DFT results

- wurtzite AlN with a V_Al–O_N pair at the 180° (10-10) domain boundary, IDB*-type inversion domain wall (zigzag), defect in the -2 charge state at (0.333, 0.667, 0) and (-0.333, 0.333, 0) of the non-polar reference cell, areal defect density 1/93 Å⁻², flat-wall migration: LDA on r2SCAN+rVV10 geometries (remark: not checked against measurements) DW migration barrier, defect-free, same wall area 2.976 eV
- SiO2 (amorphous, dried, strained and exposed Si, free OH: 1.4/nm²), O atom (in C3H9HfO3; bonded to C and Hf; accepting an H bond from O; one of 2 alike) of reacted Hf(OMe)4 (split into C3H9HfO3 (on O and Si) and CH3O (on Si)), surface coverage 0.69 nm⁻²: HSE06 ΔSCF on r2SCAN+rVV10 geometries (remark: its lab check passed, but had no case like this; one small patch, and a learned potential made the glass; the surface is metastable, as it has a lower form; other products may be lower) O 1s core-level binding energy (CLBE, from the surface's pre-adsorption vacuum level, aligned to one measured peak) 536.54 eV, O 1s chemical shift referenced to the substrate's own O 1s line -1.62 eV
- amorphous In-Ga oxide (In:Ga = 3:1), In atom (neighbours O at 2.09, 2.10, 2.13, 2.21 and 2.21 Å; nearest metal In at 3.24 Å; 2.32 Å from the defect) at an O vacancy (charge +1; the missing O was bonded to 3 In and 1 Ga; nearest metals Ga at 1.8 Å, In at 2.3 Å, In at 2.4 Å, In at 3.2 Å and In at 3.7 Å): HSE06 on r2SCAN geometries (remark: not checked against measurements; a learned potential made the glass; it may ionize in a larger cell; this method's Ga and In couplings were 30 to 70% too small in two measured radicals; the isotropic part lacks core polarization; this form is never the stable one in HSE06) a_iso(¹¹⁵In) 182 MHz, principal hyperfine parameter Aii of ¹¹⁵In (smallest in magnitude) 170 MHz, middle eigenvalue of the In-115 hyperfine matrix (ordered by magnitude) 172 MHz, largest-magnitude principal value of the ¹¹⁵In hyperfine tensor 203 MHz
- reaction Ir(EtCp)(cod)* → Ir(cyclo[C(CHCH3)CHCHCHCH])(cod)* + H* on Ir(211), cod: 1,5-cyclooctadiene: rev-vdW-DF2 (remark: this method missed its lab check) forward activation barrier from the adsorbed reactant 0.73 eV, transition-state energy referenced to the vapor-phase reactant -3.62 eV
- α-tin monoxide, H at an interstitial site (H_i): r2SCAN+rVV10 r_min(H–Sn), charge state q = +1 1.71 Å
- diamond cubic Si (space group Fd-3m), N on Si's site next to Zn on Si's site, charge -1, C3v symmetry, atom: the defect's N, with 3 Si as neighbours: r²SCAN Einstein wavenumber ν̃_E in the stiffest direction with the remaining atoms held fixed 576 cm-1, ν̃_E (intermediate-stiffness axis, all other atoms fixed) 571 cm-1, Einstein-oscillator wavenumber ν̃_E for one atom vibrating along its axis of smallest force constant in an otherwise rigid lattice 326 cm-1
- free-standing monolayer 2H-WS2: G0W0 from r2SCAN calculated band gap 2.70 eV
- Mg3Au (space group P63cm), r2SCAN structure: LAK ballistic conductance per unit area across the (0001) plane 0.409 ×10¹⁵ S/m², ballistic conductance per unit area across the (10-10) plane 0.467 ×10¹⁵ S/m², ballistic conductance per unit area across the (11-20) plane 0.479 ×10¹⁵ S/m², ballistic conductance per unit area across the (10-11) plane 0.460 ×10¹⁵ S/m²
- a-SiCN:H with 21 at.% H (modeled as Si46N32C26H28), one Xe atom, at the bottleneck of one simulation cell, in a ring of 6 Si, 3 C and 3 N atoms, centered 1 Å from the nearest atom of the unperturbed glass, shortest contact Xe–H 2.07 Å: transition-state theory on r2SCAN+rVV10 (remark: not checked against measurements; the glass is a bond-switching model; uncertain by an order of magnitude or more; a real film may be far more permeable) common logarithm of that cell's permeation coefficient in mol/(m s Pa) for a dilute gas at 25 °C -141.7, common logarithm of that cell's permeation coefficient in mol/(m s Pa) for a dilute gas at 200 °C -94.8, common logarithm of that cell's permeation coefficient in mol/(m s Pa) for a dilute gas at 400 °C -71.0
- antipolar orthorhombic (Pbca) Hf0.5Zr0.5O2 with Ca on 3.12% of the cation sites and compensating vacancies on 1.56% of the O sites, clamped to the polar phase's (001) plane at -2% biaxial strain, in its own lowest orientation, one quasi-random Zr16Hf15CaO63 cell: r2SCAN+rVV10 (remark: not checked against measurements) relative energy with respect to the ferroelectric Pca2_1 film -46.3 meV per formula unit
- substitutional nitrogen impurity (N_O) in amorphous InGaZnO4 prepared by melt quenching at 270 K/ps, at an O position whose bonds measured 1.90 and 2.04 Å to Ga and 2.12 and 2.30 Å to In before the defect was created: HSE (remark: a learned potential made the glass; not checked against measurements, and a related check on crystals missed; a single hole may be bound too weakly; one site in one model) donor ionization energy (+1/0) 0.24 eV, E_CBM - E(0/-1) 0.92 eV, E(+1/0) - E_VBM 2.36 eV, acceptor ionization energy (0/-1) 1.68 eV
- gas-phase reaction B(nPr)Cl2 → BHCl2 + propene: CCSD(T)//PBE0-D3(BJ) (remark: the same calculation in ωB97M-V missed its lab check) one-step enthalpic barrier at 298 K 162.3 kJ/mol